According to r2SCAN+rVV10, NiPdGe2 in Pmn21 has a calculated energy gap of 0.0 eV.
At the RPBE level, monoclinic CoCuLi4O4 in P2/m (+1% biaxial (001) strain at constant perpendicular cell length) shows a calculated energy gap of 0.0 eV.
According to HSE06@PBE, orthorhombic ordered GaP0.8As0.2 in Imm2 (using the Al5P4As cell parameters) has a calculated energy gap of 2.1 eV. When unstrained GaP0.8As0.2 (alloy, F-43m) is measured, the band gap is 2.06 eV (polycrystal, indirect, photovoltaic and luminescence).
At the HSE06@PBE level, orthorhombic Zn6Cd2SeS5Te2 in Cmm2 (+2% biaxial (001) strain at constant perpendicular cell length) shows a calculated energy gap of 1.6 eV.
At the HSE06 level, tetragonal AlScLa2O6 in P4/mmm (at a pressure of 6 GPa) shows a calculated energy gap of 4.4 eV.
At the optB88-vdW level, orthorhombic NiHfSi2 in Pmma (at a pressure of 3 GPa) shows a calculated energy gap of 0.0 eV.
According to BLYP, monoclinic MoTi in C2/m (+2.25% [001] uniaxial strain, lateral dimensions fixed) has a calculated energy gap of 0.0 eV.
At the r2SCAN level, orthorhombic Zr2HfN3 in Immm ((100) plane strained biaxially by +2%) shows a calculated energy gap of 0.0 eV.
According to PBEsol, LaB6 in Pm-3m (at 7.5 GPa) has a calculated energy gap of 0.0 eV.
At the PBE0 level, tetragonal Ti2La3N3O4 in I-4m2 ((001) plane strained biaxially by -3%) shows a calculated energy gap of 3.2 eV.
According to PBE+D3(BJ), monoclinic AgS in C2/c has a calculated energy gap of 0.0 eV.
According to optB88-vdW, monoclinic ZrMg2GeN4 in Cm has a calculated energy gap of 0.2 eV.
According to revPBE, rhombohedral ordered Sc0.5Al0.5N in R-3m has a calculated energy gap of 0.8 eV.
At the revPBE level, orthorhombic Pb2PNbO6 in Pmm2 shows a calculated energy gap of 0.0 eV.
According to PBEsol, gamma-Ge3N4 in Fd-3m (+3% uniaxial strain along [001]) has a calculated energy gap of 1.9 eV.
According to optB88-vdW, HfZrN2 in C2/m (+2% uniaxial strain along [100]) has a calculated energy gap of 0.0 eV.